{"compound": "one K atom on free-standing monolayer 1T-ZrS2 with two S vacancies, one in each face and as close as they can be", "method": "rev-vdW-DF2 on r²SCAN+rVV10 geometries", "remark": "not checked against measurements; the empty opening is metastable", "barrier to pass through the sheet from where it lands [eV]": 1.94, "barrier to pass through the sheet from its deepest site [eV]": 2.40}
{"compound": "amorphous InGaZnO4 (cooled at 270 K/ps)", "system": "O atom (bonded to 1 In and 2 Ga at 1.80 to 2.24 Å), defect-free, quenched sample 2", "method": "HSE06 on r²SCAN geometries", "remark": "such values missed their lab check; a learned potential made the glass", "quadrupole coupling C_Q of ¹⁷O [MHz]": 5.42}
{"compound": "beta-gallium sesquioxide", "space_group": "C2/m", "system": "manganese dopant on a gallium site, 4i Wyckoff site, 6 O neighbours, mean distance 2.00 Å, chemical potentials set to the elemental phases", "method": "r²SCAN with HSE06 band edges", "remark": "not checked against measurements", "formation energy with Fermi level in mid gap [eV]": -0.42, "most stable charge with Fermi level in mid gap [e]": 1}
{"compound": "an interstitial O2 molecule in amorphous In-Ga-Zn oxide (In:Ga:Zn = 4:2:3)", "system": "mean over sites beside voids", "method": "r2SCAN meta-GGA", "remark": "a learned potential made the glass; not checked against measurements, and a related check on crystals missed", "effective correlation energy U [eV]": 0.39}